With TPSS, we obtain for ScNi2In (Fm-3m) a V/N of 15 Å³ per atom.